Relaxed structures from a DFT study of a Ge vacancy near the interface of SiO2 on Si0.5Ge0.5(001) strained to Si

They can include metastable forms and reference structures, such as a clean host or a free molecule. Learned potentials proposed many of the starting structures, and made any amorphous part.

A periodic cell (Ge43H6O69Si89), relaxed in r2SCAN:
207
Lattice="10.8886 0 0 0 10.8886 0 0.5626 0.159 30.5215" pbc="T T T"
O 2.885 8.171 0.131
O 8.389 2.681 0.28
Si 4.448 4.109 0.614
Si 1.711 7.089 0.56
Si 3.949 9.333 0.634
Si 9.124 9.129 0.747
Si 1.327 1.263 0.765
Si 7.297 1.55 0.787
Si 7.513 7.345 0.805
Si 9.451 3.8 0.872
Si 2.839 5.362 1.793
Ge 0.128 8.257 1.9
Ge 5.62 8.236 1.965
Si 2.816 10.862 2.039
Ge 5.74 2.789 2.092
Si 8.346 5.504 2.066
Ge 0.112 2.675 2.23
Si 8.282 10.836 2.155
Ge 4.176 6.735 3.273
Ge 4.223 1.381 3.394
Si 1.591 4.146 3.384
Ge 9.796 6.827 3.445
Si 1.455 9.518 3.413
Si 7.03 4.167 3.518
Si 6.885 9.551 3.513
Ge 9.625 1.287 3.601
Si 2.572 7.872 4.689
Si 2.888 2.791 4.799
Ge 5.532 5.452 4.845
Si 8.348 8.192 4.812
Si 8.409 2.856 4.91
Ge 0.613 5.807 4.864
Ge 0.154 10.79 4.942
Ge 5.462 10.816 4.909
Ge 1.556 1.383 6.227
Ge 6.962 1.394 6.241
Si 9.876 4.277 6.222
Ge 6.984 6.829 6.223
Si 3.987 9.332 6.187
Si 4.074 4.208 6.257
Si 9.741 9.367 6.307
Si 8.356 5.436 7.609
Ge 0.39 7.898 7.623
Ge 5.536 8.192 7.62
Si 2.814 10.801 7.615
Ge 0.183 2.785 7.652
Ge 5.532 2.815 7.661
Si 2.646 5.587 7.68
Si 8.334 10.82 7.655
Ge 4.164 1.336 8.99
Ge 9.638 1.372 9.039
Si 7.002 4.104 9.026
Si 1.497 9.481 9.048
Si 6.93 9.538 9.034
Si 1.543 4.088 9.093
Ge 4.165 6.807 9.066
Ge 9.672 6.789 9.055
Si 8.286 8.179 10.4
Ge 5.551 10.896 10.443
Si 2.892 2.723 10.456
Si 8.3 2.758 10.468
Ge 5.604 5.41 10.456
Ge 11.006 5.367 10.494
Si 2.865 8.229 10.488
Ge 11.011 10.841 10.457
Si 9.584 9.494 11.816
Ge 1.555 1.34 11.854
Ge 6.912 1.405 11.871
Si 4.231 4.06 11.861
Si 9.647 4.053 11.91
Ge 1.538 6.778 11.85
Ge 6.999 6.812 11.867
Si 4.181 9.584 11.879
Ge 10.954 8.122 13.208
Ge 5.592 8.246 13.213
Si 8.214 10.811 13.183
Ge 11.065 2.712 13.275
Si 2.915 5.408 13.252
Si 8.328 5.414 13.299
Si 2.863 10.89 13.338
Ge 5.564 2.792 13.382
Ge 9.599 1.243 14.52
Ge 4.269 6.847 14.627
Si 1.453 9.442 14.564
Si 1.596 4.07 14.652
Si 6.917 9.54 14.685
Ge 4.171 1.396 14.834
Si 7.014 4.148 14.759
Ge 9.639 6.783 14.761
Si 10.934 10.718 15.877
Si 8.373 2.66 15.979
Si 2.802 8.163 15.969
Ge 11.132 5.386 16.087
Ge 5.814 5.714 16.133
Si 8.271 8.239 16.093
Si 3.026 2.999 16.225
Ge 5.615 10.886 16.191
O 1.081 0.891 16.577
Si 10.083 3.613 17.25
Si 7.315 1.166 17.436
Si 4.234 4.603 17.37
Si 1.831 6.579 17.397
Si 3.975 9.595 17.367
Si 9.441 9.753 17.388
Si 0.807 2.006 17.723
O 2.302 2.656 17.716
Ge 6.949 7.185 17.784
O 3.066 5.633 17.921
O 8.412 10.929 17.93
H 3.056 10.544 18.055
H 9.663 4.012 18.604
O 6.812 2.007 18.743
O 5.019 3.972 18.65
O 1.116 7.213 18.715
O 9.999 8.965 18.718
Si 5.34 8.552 18.9
O 11.228 1.21 19.051
Si 6.331 3.407 19.399
O 7.556 4.479 19.426
O 9.609 6.413 19.477
Si 10.649 7.67 19.459
Si 8.025 6.031 19.659
O 5.936 9.851 19.736
O 4.767 7.523 20.053
Si 10.947 1.236 20.639
O 5.867 3.119 20.904
O 9.357 1.173 21.003
O 11.071 8.133 20.951
O 0.692 2.606 21.185
O 7.757 6.336 21.245
Si 5.657 10.407 21.238
O 4.675 0.796 21.31
O 0.732 10.776 21.252
O 3.279 2.978 21.537
Si 4.579 7.667 21.662
Si 4.738 2.352 21.762
O 7.066 10.875 21.848
O 1.601 4.971 21.933
Si 10.969 9.438 21.901
O 3.054 7.269 22.02
Si 8.619 0.247 22.124
Si 1.8 3.351 22.086
O 4.949 9.198 22.066
O 9.389 9.712 22.16
O 5.537 6.669 22.487
Si 7.039 6.115 22.687
Si 2.347 6.076 22.852
O 7.027 4.555 23.147
O 5.238 2.536 23.294
O 0.835 9.169 23.296
O 8.75 0.966 23.557
O 1.538 2.822 23.588
O 3.492 5.243 23.638
O 7.731 6.978 23.87
O 1.369 6.7 23.972
Si 6.242 3.51 24.118
H 1.994 3.229 24.332
Si 0.695 8.078 24.478
O 10.04 7.777 24.753
Si 8.12 1.21 25.015
O 7.24 2.569 24.971
O 5.383 4.386 25.176
Si 3.954 5.127 25.172
Si 8.613 7.227 25.203
O 7.222 10.806 25.452
O 2.796 4.207 25.846
O 4.067 6.587 25.841
O 1.371 8.634 25.819
O 9.365 1.438 26.021
O 8.777 5.814 25.995
O 7.98 8.356 26.187
O 5.464 8.841 26.24
Si 6.917 9.553 26.445
H 2.838 10.613 26.395
O 0.816 2.668 26.658
Si 4.569 7.67 26.938
Si 2.162 9.447 26.972
Si 10.204 2.238 27.137
Si 2.087 3.543 27.137
O 9.414 3.619 27.474
Si 9.024 5.197 27.472
O 3.275 8.409 27.578
O 3.18 2.597 27.856
O 5.336 4.155 27.91
O 5.434 6.836 28.038
O 6.972 10.155 27.957
O 1.662 4.732 28.132
O 1.123 9.963 28.108
O 5.461 1.444 28.212
O 10.242 6.038 28.166
O 7.652 5.373 28.303
O 10.384 1.208 28.379
Si 4.644 2.807 28.507
Si 6.071 5.447 28.588
Si 6.211 0.237 29.006
Si 0.616 5.537 29.059
Si 11.042 10.797 29.102
O 1.446 6.744 29.745
O 9.905 9.8 29.701
O 5.127 10.243 29.832
H 7.798 7.208 29.903
O 7.279 0.935 29.992
O 4.535 3.075 30.102
O 10.911 4.521 30.155
O 5.835 5.349 30.195
H 2.507 2.322 30.311
O 0.959 0.391 30.414

A periodic cell (Ge43H6O69Si89, charge +1, net moment 1 μB), relaxed in r2SCAN:
207
Lattice="10.8886 0 0 0 10.8886 0 0.5626 0.159 30.5215" pbc="T T T"
O 2.907 8.18 0.137
O 8.437 2.711 0.316
Si 4.442 4.155 0.641
Si 1.735 7.105 0.586
Si 3.985 9.34 0.607
Si 1.354 1.337 0.743
Si 7.337 1.571 0.775
Si 9.21 9.127 0.797
Si 9.503 3.824 0.911
Si 7.624 7.335 0.865
Si 2.833 5.409 1.883
Ge 5.674 8.234 1.917
Si 2.86 0.028 1.975
Ge 0.207 8.247 2.001
Ge 5.782 2.832 2.067
Si 8.331 10.854 2.141
Si 8.456 5.521 2.169
Ge 0.169 2.725 2.28
Ge 4.264 1.406 3.336
Ge 4.241 6.785 3.287
Si 1.54 9.604 3.414
Si 1.592 4.207 3.521
Si 7.065 4.181 3.52
Si 6.915 9.559 3.463
Ge 9.657 1.309 3.583
Ge 9.922 6.823 3.608
Si 2.901 8.199 4.685
Si 2.916 2.749 4.786
Ge 5.564 5.455 4.835
Si 8.328 8.195 4.804
Si 8.386 2.817 4.897
Ge 0.172 10.819 4.926
Ge 5.556 10.897 4.86
Ge 0.52 5.639 5.303
Ge 1.557 1.387 6.23
Ge 6.985 1.406 6.226
Si 4.175 4.099 6.199
Ge 6.989 6.823 6.227
Si 4.155 9.496 6.194
Si 9.639 9.475 6.242
Si 9.749 4.139 6.294
Si 2.651 5.385 7.484
Ge 0.15 8.013 7.532
Si 8.282 5.384 7.632
Ge 5.547 8.187 7.611
Si 2.832 10.824 7.604
Ge 11.016 2.699 7.681
Ge 5.552 2.761 7.664
Si 8.279 10.838 7.66
Ge 4.064 6.778 8.922
Ge 4.157 1.329 9.001
Si 1.504 4.049 9.039
Si 6.952 4.074 9.049
Ge 9.635 6.738 9.023
Si 1.491 9.44 8.956
Si 6.918 9.514 9.036
Ge 9.601 1.319 9.07
Si 2.867 2.716 10.432
Ge 5.507 5.396 10.396
Si 2.818 8.177 10.419
Si 8.27 8.155 10.388
Ge 10.991 10.773 10.428
Ge 5.534 10.871 10.442
Si 8.273 2.735 10.477
Ge 11.004 5.353 10.459
Ge 1.531 1.305 11.811
Si 4.188 4.049 11.846
Ge 1.516 6.756 11.832
Ge 6.941 6.781 11.814
Si 9.575 9.447 11.809
Si 4.143 9.538 11.828
Ge 6.89 1.379 11.871
Si 9.632 4.04 11.883
Ge 11.042 2.682 13.242
Si 2.887 5.393 13.243
Ge 10.937 8.088 13.206
Ge 5.559 8.222 13.182
Si 8.2 10.782 13.168
Si 8.288 5.394 13.259
Si 2.839 10.858 13.299
Ge 5.535 2.776 13.364
Ge 9.581 1.221 14.499
Si 1.434 9.422 14.547
Si 1.571 4.045 14.628
Ge 4.25 6.823 14.615
Si 6.99 4.131 14.739
Ge 9.599 6.757 14.739
Si 6.89 9.513 14.66
Ge 4.144 1.367 14.803
Si 10.915 10.7 15.862
Si 8.353 2.64 15.954
Si 2.788 8.149 15.953
Ge 11.097 5.356 16.06
Ge 5.798 5.7 16.123
Si 8.239 8.215 16.076
Si 3.004 2.974 16.2
Ge 5.592 10.866 16.166
O 1.056 0.871 16.567
Si 10.059 3.588 17.236
Si 7.292 1.152 17.416
Si 4.214 4.579 17.351
Si 1.804 6.559 17.372
Si 3.956 9.579 17.358
Si 9.416 9.733 17.368
Si 0.79 1.987 17.716
O 2.283 2.64 17.688
Ge 6.928 7.172 17.784
O 3.036 5.604 17.884
O 8.389 10.913 17.899
H 3.03 10.539 18.022
O 4.998 3.955 18.631
H 9.623 3.996 18.582
O 6.793 2 18.716
O 1.089 7.192 18.686
O 9.977 8.944 18.691
Si 5.323 8.55 18.904
O 11.225 1.203 19.052
Si 6.311 3.396 19.388
O 7.535 4.471 19.409
Si 10.631 7.657 19.445
O 9.592 6.4 19.464
Si 8.011 6.016 19.661
O 5.921 9.852 19.727
O 4.754 7.52 20.053
Si 10.945 1.232 20.644
O 5.854 3.11 20.892
O 11.06 8.132 20.928
O 9.352 1.169 20.992
O 0.691 2.602 21.187
O 7.751 6.322 21.245
Si 5.649 10.41 21.236
O 4.662 0.795 21.304
O 0.725 10.769 21.252
O 3.272 2.983 21.544
Si 4.572 7.667 21.666
Si 4.728 2.348 21.763
O 7.06 10.882 21.838
Si 10.957 9.43 21.895
O 1.592 4.97 21.962
O 3.05 7.262 22.025
Si 8.615 0.246 22.117
Si 1.793 3.348 22.099
O 4.944 9.199 22.06
O 9.376 9.706 22.147
O 5.54 6.678 22.489
Si 7.035 6.111 22.693
Si 2.351 6.074 22.872
O 7.011 4.552 23.147
O 5.238 2.527 23.291
O 0.815 9.151 23.291
O 8.763 0.969 23.547
O 1.533 2.808 23.598
O 3.504 5.242 23.648
O 7.736 6.963 23.881
O 1.395 6.707 24.006
Si 6.236 3.502 24.12
H 1.986 3.217 24.342
Si 0.693 8.079 24.491
O 10.046 7.747 24.772
Si 8.136 1.219 25.006
O 7.248 2.571 24.965
O 5.378 4.364 25.191
Si 3.961 5.127 25.183
Si 8.611 7.218 25.218
O 7.239 10.812 25.434
O 4.096 6.588 25.85
O 1.349 8.671 25.831
O 2.79 4.223 25.862
O 9.374 1.457 26.022
O 8.756 5.815 26.036
O 7.982 8.362 26.189
O 5.471 8.866 26.239
Si 6.929 9.569 26.433
H 2.861 10.627 26.373
O 0.812 2.688 26.704
Si 4.582 7.69 26.933
Si 2.178 9.473 26.965
Si 10.196 2.245 27.159
Si 2.088 3.567 27.158
O 9.401 3.621 27.515
Si 9.015 5.201 27.511
O 3.281 8.421 27.567
O 3.184 2.623 27.88
O 5.329 4.197 27.944
O 6.995 10.196 27.938
O 5.455 6.88 28.048
O 1.182 10.013 28.132
O 1.679 4.766 28.154
O 10.24 6.041 28.201
O 5.474 1.492 28.252
O 10.363 1.194 28.392
O 7.652 5.385 28.362
Si 4.641 2.847 28.535
Si 6.066 5.49 28.614
Si 6.241 0.268 28.996
Si 0.629 5.56 29.081
Si 11.073 10.814 29.12
O 9.998 9.759 29.745
O 1.45 6.768 29.787
O 5.166 10.252 29.816
O 7.32 0.953 29.987
H 7.994 7.101 29.974
O 4.512 3.127 30.133
O 10.949 4.543 30.192
O 5.789 5.419 30.223
H 2.444 2.427 30.267
O 0.951 0.456 30.445

A periodic cell (Ge43H6O69Si89, charge +2), relaxed in r2SCAN:
207
Lattice="10.8886 0 0 0 10.8886 0 0.5626 0.159 30.5215" pbc="T T T"
O 2.904 8.162 0.135
O 8.43 2.696 0.31
Si 4.438 4.144 0.621
Si 1.727 7.088 0.563
Si 3.978 9.316 0.611
Si 1.342 1.255 0.75
Si 7.33 1.556 0.763
Si 9.179 9.111 0.772
Si 9.502 3.807 0.888
Si 7.605 7.308 0.851
Si 2.825 5.391 1.855
Ge 5.68 8.227 1.922
Ge 0.175 8.219 1.965
Si 2.85 10.853 2.023
Ge 5.768 2.811 2.055
Si 8.32 10.839 2.135
Ge 0.172 2.693 2.243
Si 8.444 5.496 2.156
Ge 4.256 1.384 3.338
Ge 4.219 6.757 3.281
Si 1.449 9.577 3.424
Si 1.602 4.164 3.475
Si 7.046 4.168 3.509
Si 6.921 9.542 3.471
Ge 9.646 1.31 3.567
Ge 9.907 6.802 3.585
Si 2.914 8.233 4.636
Si 2.922 2.74 4.777
Ge 5.56 5.446 4.842
Si 8.34 8.181 4.807
Si 8.381 2.82 4.888
Ge 0.144 10.836 4.942
Ge 5.555 10.88 4.853
Ge 0.554 5.605 5.192
Ge 1.557 1.395 6.225
Ge 6.981 1.403 6.231
Si 4.165 4.098 6.205
Ge 6.984 6.826 6.221
Si 4.14 9.49 6.219
Si 9.766 4.161 6.274
Si 9.628 9.482 6.258
Si 2.656 5.397 7.494
Si 8.3 5.399 7.622
Ge 0.153 8.111 7.609
Ge 5.553 8.185 7.624
Si 2.833 10.848 7.614
Ge 11.027 2.719 7.672
Ge 5.56 2.773 7.664
Si 8.273 10.849 7.672
Ge 4.064 6.79 8.935
Ge 4.17 1.344 9.006
Si 1.507 4.06 9.046
Si 6.963 4.09 9.046
Ge 9.648 6.742 9.028
Si 1.511 9.494 9.003
Si 6.917 9.525 9.046
Ge 9.6 1.344 9.064
Si 2.878 2.73 10.437
Ge 5.519 5.41 10.4
Si 2.826 8.192 10.441
Si 8.279 8.17 10.392
Si 8.278 2.752 10.482
Ge 11.018 5.365 10.469
Ge 10.99 10.816 10.451
Ge 5.537 10.883 10.453
Ge 1.543 1.331 11.827
Si 4.199 4.062 11.85
Ge 1.522 6.771 11.845
Ge 6.951 6.792 11.822
Si 9.58 9.465 11.814
Si 4.152 9.552 11.844
Ge 6.896 1.394 11.876
Si 9.637 4.054 11.889
Si 2.898 5.406 13.249
Ge 10.941 8.104 13.213
Ge 5.572 8.235 13.192
Si 8.205 10.798 13.175
Ge 11.05 2.703 13.257
Si 8.296 5.406 13.268
Si 2.845 10.874 13.312
Ge 5.542 2.789 13.371
Ge 9.587 1.236 14.505
Si 1.584 4.062 14.639
Ge 4.26 6.831 14.622
Si 1.439 9.435 14.554
Si 6.998 4.143 14.747
Ge 9.605 6.772 14.748
Si 6.9 9.526 14.67
Ge 4.152 1.38 14.813
Si 10.921 10.715 15.87
Si 8.362 2.654 15.963
Si 2.799 8.163 15.954
Ge 11.104 5.37 16.066
Ge 5.809 5.713 16.13
Si 8.245 8.226 16.086
Si 3.011 2.985 16.213
Ge 5.598 10.876 16.174
O 1.063 0.892 16.56
Si 10.069 3.601 17.245
Si 7.297 1.164 17.424
Si 4.222 4.592 17.363
Si 1.811 6.574 17.378
Si 3.961 9.591 17.364
Si 9.424 9.745 17.38
Si 0.796 1.994 17.726
O 2.29 2.649 17.697
Ge 6.937 7.181 17.794
O 3.043 5.619 17.883
O 8.393 10.924 17.9
H 3.031 10.553 18.018
O 5.009 3.972 18.637
H 9.632 4.017 18.587
O 6.795 2.012 18.717
O 1.096 7.209 18.686
O 9.984 8.955 18.697
Si 5.327 8.558 18.912
O 11.219 1.195 19.046
Si 6.319 3.406 19.397
O 7.546 4.477 19.407
O 9.6 6.41 19.462
Si 10.638 7.668 19.454
Si 8.023 6.02 19.67
O 5.925 9.861 19.726
O 4.756 7.524 20.05
Si 10.947 1.234 20.644
O 5.861 3.118 20.897
O 11.068 8.138 20.935
O 9.356 1.175 20.997
O 0.699 2.61 21.162
O 7.757 6.325 21.248
Si 5.652 10.416 21.239
O 4.667 0.801 21.3
O 0.731 10.774 21.254
O 3.278 2.991 21.534
Si 4.573 7.67 21.667
Si 4.731 2.354 21.764
O 7.064 10.885 21.837
O 1.593 4.975 21.945
Si 10.963 9.437 21.902
O 3.051 7.267 22.021
Si 8.618 0.249 22.122
Si 1.795 3.354 22.084
O 4.947 9.202 22.057
O 9.381 9.71 22.148
O 5.541 6.677 22.484
Si 7.035 6.112 22.695
Si 2.349 6.075 22.862
O 7.014 4.554 23.151
O 5.238 2.53 23.292
O 0.817 9.156 23.298
O 8.76 0.966 23.555
O 1.528 2.81 23.579
O 3.501 5.241 23.638
O 7.736 6.97 23.878
O 1.39 6.705 23.995
Si 6.237 3.503 24.122
H 1.986 3.21 24.324
Si 0.693 8.075 24.49
O 10.047 7.747 24.779
Si 8.126 1.213 25.01
O 7.243 2.569 24.972
O 5.376 4.368 25.191
Si 3.954 5.122 25.173
Si 8.61 7.216 25.215
O 7.227 10.807 25.441
O 2.786 4.211 25.849
O 1.357 8.657 25.831
O 4.076 6.579 25.851
O 9.36 1.44 26.035
O 8.75 5.806 26.025
O 7.978 8.354 26.193
O 5.464 8.851 26.23
Si 6.919 9.556 26.428
H 2.852 10.626 26.388
O 0.805 2.673 26.694
Si 4.574 7.679 26.927
Si 2.176 9.461 26.966
Si 2.081 3.554 27.14
Si 10.192 2.234 27.156
O 9.403 3.613 27.518
Si 9.011 5.192 27.495
O 3.282 8.417 27.577
O 3.174 2.612 27.872
O 5.33 4.18 27.939
O 6.973 10.171 27.942
O 5.447 6.867 28.044
O 1.673 4.75 28.143
O 1.171 9.986 28.139
O 10.232 6.038 28.188
O 5.46 1.475 28.258
O 10.371 1.191 28.401
O 7.652 5.376 28.356
Si 4.631 2.835 28.523
Si 6.065 5.478 28.599
Si 6.231 0.252 28.993
Si 0.622 5.552 29.057
Si 11.054 10.789 29.109
O 9.959 9.742 29.724
O 1.443 6.76 29.768
O 5.162 10.252 29.844
O 7.316 0.937 29.98
H 7.948 7.079 29.965
O 4.492 3.122 30.124
O 10.943 4.544 30.182
O 5.796 5.404 30.216
H 2.525 2.271 30.265
O 0.917 0.393 30.467

A periodic cell (Ge43H6O69Si89, charge +2), relaxed in r2SCAN:
207
Lattice="10.8886 0 0 0 10.8886 0 0.5626 0.159 30.5215" pbc="T T T"
O 2.821 8.185 0.175
O 8.436 2.628 0.32
Si 4.439 4.109 0.608
Si 1.703 7.051 0.613
Si 3.927 9.333 0.598
Si 1.321 1.346 0.77
Si 7.333 1.489 0.764
Si 7.577 7.299 0.839
Si 9.469 3.778 0.895
Si 9.222 9.027 0.851
Si 2.865 5.389 1.88
Ge 5.651 8.233 1.897
Ge 5.729 2.737 2.03
Si 2.787 10.875 2.001
Si 8.331 5.442 2.117
Si 8.363 10.805 2.147
Ge 0.149 8.019 2.17
Ge 0.175 2.786 2.333
Ge 4.2 1.38 3.332
Ge 4.263 6.787 3.266
Si 1.5 9.515 3.431
Si 6.921 9.526 3.446
Si 6.971 4.103 3.471
Ge 9.662 1.307 3.568
Si 1.606 4.301 3.558
Ge 9.764 6.455 3.776
Si 2.901 8.143 4.73
Si 2.903 2.783 4.819
Ge 5.556 5.438 4.832
Si 8.31 8.138 4.833
Si 8.316 2.782 4.869
Ge 0.16 10.794 4.935
Ge 5.546 10.88 4.851
Ge 1.542 6.521 5.862
Si 9.628 4.355 5.981
Ge 1.523 1.412 6.203
Ge 6.98 1.358 6.235
Si 4.242 4.057 6.241
Ge 6.915 6.851 6.241
Si 4.137 9.522 6.196
Si 9.631 9.451 6.253
Ge 10.99 2.917 7.488
Ge 0.202 8 7.47
Si 2.852 5.392 7.574
Si 8.275 5.433 7.587
Ge 5.538 8.246 7.643
Si 8.314 10.847 7.64
Si 2.818 10.863 7.612
Ge 5.609 2.736 7.662
Si 1.493 9.456 8.937
Ge 4.169 1.349 8.999
Ge 9.635 1.434 8.959
Si 1.524 4.089 8.991
Si 6.989 4.089 9.021
Ge 4.157 6.818 9.001
Ge 9.655 6.768 8.974
Si 6.947 9.553 9.041
Si 2.86 2.744 10.413
Ge 5.581 5.423 10.427
Ge 11.027 5.387 10.427
Si 2.827 8.201 10.431
Si 8.309 8.167 10.368
Ge 11.016 10.849 10.36
Ge 5.548 10.892 10.447
Si 8.304 2.765 10.459
Ge 1.545 1.333 11.796
Si 4.204 4.077 11.821
Ge 1.518 6.783 11.824
Ge 6.995 6.814 11.823
Si 9.591 9.514 11.76
Si 4.153 9.565 11.827
Ge 6.905 1.415 11.855
Si 9.661 4.074 11.857
Ge 11.062 2.706 13.236
Si 2.902 5.418 13.237
Ge 10.943 8.144 13.184
Ge 5.577 8.238 13.184
Si 8.214 10.81 13.156
Si 8.331 5.42 13.268
Si 2.852 10.888 13.3
Ge 5.545 2.807 13.357
Ge 9.588 1.255 14.489
Si 1.446 9.455 14.539
Si 1.584 4.069 14.618
Ge 4.254 6.851 14.61
Si 7.004 4.163 14.726
Ge 9.624 6.798 14.732
Si 6.906 9.541 14.652
Ge 4.156 1.397 14.799
Si 10.921 10.729 15.86
Si 8.361 2.667 15.955
Si 2.793 8.177 15.954
Ge 11.12 5.387 16.056
Ge 5.809 5.725 16.117
Si 8.247 8.238 16.081
Si 3.01 2.999 16.208
Ge 5.604 10.889 16.164
O 1.057 0.905 16.56
Si 10.067 3.622 17.229
Si 7.301 1.174 17.419
Si 4.223 4.606 17.352
Si 1.815 6.587 17.378
Si 3.969 9.603 17.354
Si 9.428 9.754 17.374
Si 0.79 2.01 17.723
O 2.285 2.665 17.689
Ge 6.939 7.183 17.786
O 3.052 5.637 17.881
O 8.399 10.935 17.894
H 3.041 10.562 18.015
O 5.013 3.978 18.62
H 9.633 4.043 18.57
O 6.794 2.015 18.715
O 1.093 7.211 18.688
O 9.99 8.964 18.691
Si 5.327 8.558 18.906
O 11.213 1.217 19.047
Si 6.316 3.411 19.391
O 7.546 4.479 19.402
O 9.595 6.423 19.47
Si 10.638 7.677 19.455
Si 8.02 6.021 19.674
O 5.926 9.861 19.719
O 4.754 7.527 20.047
Si 10.935 1.248 20.645
O 5.844 3.127 20.888
O 11.07 8.151 20.934
O 9.343 1.185 20.996
O 0.682 2.625 21.169
Si 5.641 10.423 21.227
O 4.651 0.806 21.272
O 7.75 6.309 21.254
O 0.718 10.787 21.257
O 3.261 2.998 21.53
Si 4.714 2.355 21.749
Si 4.57 7.674 21.664
O 7.049 10.9 21.829
Si 10.951 9.447 21.903
O 1.578 4.986 21.965
O 3.05 7.267 22.021
O 4.937 9.21 22.048
Si 8.604 0.254 22.115
Si 1.782 3.363 22.091
O 9.365 9.712 22.131
O 5.54 6.688 22.488
Si 7.026 6.101 22.701
Si 2.345 6.085 22.874
O 6.983 4.544 23.16
O 5.222 2.512 23.279
O 0.793 9.171 23.308
O 8.748 0.956 23.554
O 1.519 2.806 23.582
O 3.49 5.239 23.647
O 7.739 6.945 23.885
O 1.407 6.733 24.014
Si 6.212 3.481 24.123
H 1.964 3.21 24.333
Si 0.687 8.093 24.506
O 10.046 7.734 24.79
Si 8.11 1.194 25.01
O 7.219 2.544 24.97
O 5.34 4.326 25.198
Si 3.928 5.096 25.184
Si 8.612 7.192 25.223
O 7.219 10.78 25.438
O 2.743 4.194 25.849
O 4.06 6.545 25.875
O 1.332 8.692 25.852
O 9.342 1.424 26.034
O 8.76 5.781 26.032
O 7.969 8.325 26.198
O 5.453 8.82 26.218
Si 6.907 9.527 26.422
H 2.874 10.623 26.406
O 0.788 2.631 26.741
Si 4.564 7.658 26.933
Si 2.182 9.469 26.987
Si 10.166 2.193 27.179
Si 2.067 3.525 27.153
O 9.383 3.579 27.536
Si 9.011 5.163 27.504
O 3.275 8.401 27.581
O 3.183 2.581 27.849
O 5.328 4.171 27.93
O 6.952 10.136 27.939
O 5.444 6.856 28.054
O 1.68 4.716 28.173
O 10.238 6 28.198
O 1.214 10.012 28.184
O 5.485 1.471 28.25
O 10.309 1.12 28.406
O 7.649 5.363 28.357
Si 4.634 2.819 28.505
Si 6.063 5.463 28.598
Si 6.21 0.221 28.985
Si 0.617 5.512 29.081
Si 11.067 10.779 29.154
O 1.421 6.717 29.817
O 10.07 9.658 29.811
O 5.1 10.242 29.807
H 7.958 7.103 29.937
O 7.306 0.859 29.995
O 4.473 3.105 30.102
O 10.92 4.488 30.183
O 5.794 5.378 30.214
H 2.43 2.43 30.301
O 0.887 0.494 30.488
